DFT results

r2SCAN+rVV10 gives Co$_{3}$MgCa$_{2}$NaSi$_{3}$ (P4/nmm, no. 129) a volume per atom of 18.7 Å³/atom.
r²SCAN gives Y$_{2}$CaO$_{4}$ (Pnma, no. 62) a crystal density of 4.85 g/cm^3, a decomposition energy ΔE$_{d}$ (compound minus competing phases) of 60 meV/atom and a cohesive energy E$_{c}$ of 6.72 eV per atom.
r²SCAN gives Al$_{2}$PdO$_{4}$H (P6$_{3}$/mmc, no. 194) an incompressibility of 209 GPa.
r²SCAN gives Nb$_{2}$AlN$_{3}$ (P6$_{3}$/mmc, no. 194) a volume per atom of 9.9 Å³/atom.
RPBE gives the (001) surface of Ni2Cu10AgAu11 (P4/mmm) (slab: large) a ΔE_O (RPBE) of 2.67 eV, an energy of adsorption of OOH (GGA-RPBE) of 4.49 eV and a ΔE(*O) − ΔE(*OOH) (GGA-RPBE) of -1.82 eV.
r2SCAN+rVV10 predicts that GaTeI (Pnma, no. 62) has a crystal density of 5.15 g/cm^3 and a cohesive energy E$_{c}$ of 2.82 eV per atom. When GaTeI (phase not stated) is measured, the density is 4.75 g/cm³.
r²SCAN predicts that CaBiMgO$_{6}$As (Pnma, no. 62) has a rigidity modulus of 39 GPa and a tensile modulus of 100 GPa.
r²SCAN gives PdMgEr (P-62m, no. 189) a volume per atom of 21.0 Å³/atom.